Calculated properties

When PbBAsS4 in P21, no. 4 is calculated with r2SCAN+rVV10, the hole mass (at 8° from a) is 1.2 m_e, the hole mass (along b) is 3.3 m_e and the hole mass (at 8° from the normal to the ab plane) is 3.4 m_e.

We ran r2SCAN+rVV10 on Rb3La2YS6 in C2/m, no. 12 and found that its hole mass (along a) is 0.99 m_e, its hole mass (along b) is 1.0 m_e and its hole mass (normal to the ab plane) is 4.2 m_e.

We ran r2SCAN+rVV10 on BaGa2Te4 in I422, no. 97 and found that its hole mass (in the ab plane) is 0.93 m_e and its hole mass (along c) is 0.37 m_e.

We ran r2SCAN+rVV10 on Ba2ZrTe2S2 in I4/mmm, no. 139 and found that its hole mass (in the ab plane) is 0.67 m_e and its hole mass (along c) is 0.26 m_e.